- CCoDy (space group P4_2/mmc, #131): r²SCAN average volume per atom 15 Å³ per atom
- (001)-oriented perovskite CrMn2O6Sb surface, terminated by half a plane of Mn2O2, with 2 O beneath: r²SCAN+U surface relaxation Δz of the outer Mn atoms (relative to the slab center, outward positive) -0.21 angstrom, surface relaxation Δz of the outer O atoms (relative to the slab center, outward positive) -0.02 angstrom
- Ca3N3V (space group Cmcm, #63), Va_N, 8g (0.19, 0.62, 0.25): r²SCAN with HSE06 band edges number of unpaired electrons in the +2 charge state 1, number of unpaired electrons in the +1 charge state 2, number of unpaired electrons in the 0 charge state 1
- (110)-oriented zincblende magnesium sulfide surface, MgS-terminated, with MgS beneath: r²SCAN surface relaxation Δz of the outer Mg atoms (relative to the slab center, outward positive) -0.35 angstrom, surface relaxation Δz of the outer S atoms (relative to the slab center, outward positive) 0.08 angstrom
- (20-1)-oriented Ag2Ga2Se3Te surface (space group C2, #5), Se-terminated, with Ga beneath, from the bulk band edges: r²SCAN+rVV10 VBM depth below vacuum 5.5 eV
- KBePO4 (potassium beryllium phosphate) (space group Pna2_1, #33), Al_Be: DD-RSH-CAM (+1/−1) thermodynamic transition level above the valence band edge 8.04 eV, (+1/−1) thermodynamic transition level below the conduction band edge 2.10 eV
- (001)-oriented C4Sc5Ta surface (space group C2/m, #12), terminated by half a plane of Sc, with Sc and C beneath: r²SCAN isotropic part of the surface stress tensor (positive for tension) -0.5 N/m
- (100)-oriented BaCuO7V2 surface (space group Pnma, #62), Ba-terminated, with 2 O beneath: r²SCAN local magnetic moment of the topmost Cu atoms 0.68 Bohr magnetons
- AgCuGa2Se2Te2 (space group C2, #5), Sr_Ag: r²SCAN+rVV10 with HSE06 band edges (+1/0) thermodynamic transition level above the valence band edge 1.18 eV, (+1/0) thermodynamic transition level below the conduction band edge 0.01 eV
- (0001)-oriented Ge3Mn5 surface (space group P6_3/mcm, #193), Mn3Ge3-terminated, with 2 Mn beneath and, on the other side, terminated by 2 Mn, with Mn3Ge3 beneath: r²SCAN mean surface energy γ 1.20 J/m², half the trace of the mean surface stress tensor (tensile positive) 0.5 N/m
- FeSbS (space group P21/c), P on S's site: r²SCAN with HSE06 band edges (0/−1) thermodynamic transition level above the valence band edge 0.59 eV, (0/−1) thermodynamic transition level below the conduction band edge 0.72 eV
- Ti3O3N2 (space group Cm), Mn on Ti's site, site 2a at 0.73 0 0.89: HSE06 (0/−1) thermodynamic transition level above the valence band edge 1.92 eV, (0/−1) thermodynamic transition level below the conduction band edge 1.05 eV
- LaPd2O4 (space group I41/a), (101) surface, ending in O over LaO and, on the other side, ending in O over O and 3 Pd: r²SCAN mean surface energy γ 1.35 J/m², half the trace of the mean surface stress tensor (tensile positive) 0.5 N/m
- BaAgSeF (space group P4/nmm), La on Ba's site, in the growth that favours it most: r²SCAN with HSE06 band edges (remark: further charges may be stable) formation energy at the VBM for charge state +1 -0.77 eV
- GaAl2N3 (space group Cm), Mg on Ga's site, site 2a at 0.33 0 0.66, in the growth that favours it most: r²SCAN with HSE06 band edges (remark: further charges may be stable) formation energy at the VBM for charge state 0 2.01 eV, formation energy at the VBM for charge state -1 2.95 eV
- (001)-oriented EuNi2P4 surface (space group Fddd, #70), Eu-terminated, with 2 P beneath: r²SCAN E_vac − EF 2.7 eV